Compound; Symmetry; System; Functional; Remark; Result
MgZn2WAs4; I-42m; -; SOGGA11; -; density of states within about 0.2 eV of the Fermi level 0.077 states/eV per atom
Hf3ZrC2N2; P4mm; -; HSE06 hybrid DFT; -; density of states within about 0.2 eV of the Fermi level 0.161 states/eV per atom
cubic Ag1 Cu1 Mg1 Zr1; F-43m, #216; keeping the MgZrAuAg lattice; optB86b-vdW; -; "density of states within about 0.2 eV of the Fermi level 0.542 states/eV per atom; mean Fermi velocity 4.364 10⁵ m/s"
La3Ga; I4/mmm; -; DFT (PBEsol); -; "density of states within about 0.2 eV of the Fermi level 1.213 states/eV per atom; mean Fermi velocity 4.016 10⁵ m/s; Drude plasma energy (mean over directions) 4.692 eV; Drude plasma energy (in the basal plane) 4.848 eV; resistivity times mean free path, ρλ (mean over directions) 10.17 10⁻¹⁶ Ω m²; resistivity times mean free path, ρλ (in the basal plane) 9.453 10⁻¹⁶ Ω m²"
Ti3C2; R3m; -; r2SCAN meta-GGA; -; "density of states within about 0.2 eV of the Fermi level 0.615 states/eV per atom; Drude plasma energy (mean over directions) 2.616 eV; Drude plasma energy (in the basal plane) 2.821 eV; Drude plasma energy (along c) 2.148 eV; resistivity times mean free path, ρλ (mean over directions) 20.54 10⁻¹⁶ Ω m²; resistivity times mean free path, ρλ (in the basal plane) 18.75 10⁻¹⁶ Ω m²"
cubic Ga1 Pd2 Y1; Fm-3m, #225; -; r2SCAN-L; -; "density of states within about 0.2 eV of the Fermi level 0.513 states/eV per atom; mean Fermi velocity 6.545 10⁵ m/s"
cubic C1 Hf2 Rh6; Fm-3m, #225; -; vdW-DF-cx; -; density of states within about 0.2 eV of the Fermi level 0.673 states/eV per atom
rhombohedral Ge1 La2 Pd3; R-3m, #166; -; DFT (PBEsol); -; "density of states within about 0.2 eV of the Fermi level 0.669 states/eV per atom; shear modulus (Hill average) 33.64 GPa; Young's modulus (Hill average) 92.04 GPa; elastic constant C11 183.4 GPa; elastic constant C12 74.04 GPa; elastic constant C13 89.37 GPa"
Y2SnC; R-3m; -; optB86b-vdW; -; "density of states within about 0.2 eV of the Fermi level 0.343 states/eV per atom; mean Fermi velocity 5.478 10⁵ m/s"
VCoGe; P63/mmc; -; rSCAN; doubtful: the average over energy may be far from the value at the Fermi level itself, and can even change the other way; density of states within about 0.2 eV of the Fermi level 0.988 states/eV per atom
hexagonal Cu3 Rh1; P6_3/mmc, #194; -; DFT (PBEsol); -; density of states within about 0.2 eV of the Fermi level 0.845 states/eV per atom
rhombohedral La2 Ru1 Se1; R-3m, #166; -; r2SCAN meta-GGA; -; density of states within about 0.2 eV of the Fermi level 0.464 states/eV per atom
tetragonal Mo1 Pd3 Ti4; P4/mmm, #123; -; DFT-LDA; -; density of states within about 0.2 eV of the Fermi level 1.226 states/eV per atom
orthorhombic Au1 W1; Cmme, #67; -; HSE06 hybrid DFT; -; "density of states within about 0.2 eV of the Fermi level 0.383 states/eV per atom; mean Fermi velocity 6.250 10⁵ m/s"
Mg4RhAg; P4/mmm; at 3 GPa; DFT (PBEsol); -; density of states within about 0.2 eV of the Fermi level 0.280 states/eV per atom
orthorhombic C4 Mo3 Ti1; Cmmm, #65; keeping the Nb3TiC4 lattice; HSE06 hybrid DFT; -; density of states within about 0.2 eV of the Fermi level 0.450 states/eV per atom
tetragonal Al2 Si1 Ti1; I-4m2, #119; keeping the ZrAl2Si lattice; OFR2; -; "density of states within about 0.2 eV of the Fermi level 0.289 states/eV per atom; mean Fermi velocity 2.833 10⁵ m/s"
ScAgSn2; P4/mmm; -; HSE06 hybrid DFT; -; density of states within about 0.2 eV of the Fermi level 0.356 states/eV per atom
cubic N4 Nb1 Ti3; Pm-3m, #221; -; r2SCAN meta-GGA; -; "density of states within about 0.2 eV of the Fermi level 0.427 states/eV per atom; shear modulus (Hill average) 201.9 GPa; Young's modulus (Hill average) 495.4 GPa; elastic constant C11 680.6 GPa; elastic constant C12 113.2 GPa; elastic constant C44 160.4 GPa"
YPtAuAg; I-4m2; +1% uniaxial strain along [001], other dimensions held; MS-PBEl; -; "density of states within about 0.2 eV of the Fermi level 0.360 states/eV per atom; mean Fermi velocity 5.898 10⁵ m/s; energy relative to the unstrained cell 1.078 meV/atom; uniaxial stress, positive in tension 1.957 GPa"
VNb2TaC4; Pmm2; -; HSE06 hybrid DFT; -; density of states within about 0.2 eV of the Fermi level 0.322 states/eV per atom
monoclinic Ag1 Bi1 Mg1; C2/m, #12; -; DFT (PBEsol); -; "density of states within about 0.2 eV of the Fermi level 0.180 states/eV per atom; shear modulus (Hill average) 15.54 GPa; Young's modulus (Hill average) 42.15 GPa; Poisson's ratio (Hill average) 0.356; longitudinal speed of sound in a polycrystal 2.962 km/s; transverse speed of sound in a polycrystal 1.399 km/s"
tetragonal Ni2 V3; I4/mmm, #139; -; vdW-DF3-opt1; -; density of states within about 0.2 eV of the Fermi level 0.914 states/eV per atom
Ti6ZnGa; Pm-3; -; rVV10; -; density of states within about 0.2 eV of the Fermi level 0.870 states/eV per atom
tetragonal Al3 Co2 Ru1; P4/mmm, #123; -; HSE06 hybrid DFT; -; density of states within about 0.2 eV of the Fermi level 0.191 states/eV per atom
cubic Au1 Cu4 Zr1; F-43m, #216; +1.6% (111) biaxial strain; HISS; -; "density of states within about 0.2 eV of the Fermi level 0.392 states/eV per atom; energy relative to the unstrained cell 6.122 meV/atom; mean in-plane stress, positive in tension 4.213 GPa"
hexagonal barium silicide; P6/mmm, #191; -; MS-B86bl; -; "density of states within about 0.2 eV of the Fermi level 0.556 states/eV per atom; mean Fermi velocity 5.837 10⁵ m/s"
cubic Ag1 Ca1 Mg1 Y1; F-43m, #216; uniaxial strain ε = +1.2% along [110]; rMS-RPBEl; -; "density of states within about 0.2 eV of the Fermi level 0.798 states/eV per atom; mean Fermi velocity 4.321 10⁵ m/s; energy relative to the unstrained cell 0.608 meV/atom; uniaxial stress, positive in tension 0.622 GPa"
tetragonal La2 Pt1; I4/mcm, #140; -; HSE06 hybrid DFT; -; "density of states within about 0.2 eV of the Fermi level 0.914 states/eV per atom; shear modulus (Hill average) 13.99 GPa; Young's modulus (Hill average) 38.76 GPa; elastic constant C11 93.11 GPa; elastic constant C12 54.43 GPa; elastic constant C13 38.21 GPa"
tetragonal In2 Ti5 W1; I4/mmm, #139; -; DFT (PBEsol); -; "density of states within about 0.2 eV of the Fermi level 1.132 states/eV per atom; shear modulus (Hill average) 54.81 GPa; Young's modulus (Hill average) 144.0 GPa; elastic constant C11 229.3 GPa; elastic constant C12 67.20 GPa; elastic constant C13 102.8 GPa"
Sc2ZrAlC; P4/mmm; -; HSE12s; -; density of states within about 0.2 eV of the Fermi level 0.334 states/eV per atom
rhombohedral gallium monotelluride; R-3m, #166; -; DFT-LDA; -; density of states within about 0.2 eV of the Fermi level 0.031 states/eV per atom